At the r2SCAN+rVV10 level, the reaction O-AlMe(OiPr)* + H2O → O-Al(OH)(OiPr)* + CH4 (co-reactant's ligand exchange; following O-H* + AlMe2(OiPr) → O-AlMe(OiPr)* + CH4; the grafted Al is bonded to one O and one OH of the surface) on α-cristobalite SiO2(101) with 4.9 Q3 silanols (single Si-OH) per nm² (1.63 nm² simulation cell) (remark: this method missed its lab check on barriers; a lower path may exist) shows an activation barrier (from the adsorbed state) of 1.22 eV, a transition-state energy (relative to the separated reactants) of 0.29 eV and a reverse barrier (from the adsorbed products) of 1.95 eV.
According to HSE06-D3(BJ)//r2SCAN+rVV10, the etch step (*Si)Si(OH)3 + HF(g) → *SiH + SiF(OH)3(g) (HF breaking the last Si-Si back bond; once the site has reacted with 2 H2O) on Si(100)-(2×1) passivated with one H per dimer atom (two per dimer) (in-plane supercell area: 1.18 nm2) (remark: r2SCAN+rVV10 missed its lab check on barriers) has an activation barrier (from the adsorbed state) of 1.69 eV, a transition-state energy (relative to the separated reactants) of 1.25 eV and a reverse barrier (from the adsorbed products) of 3.02 eV.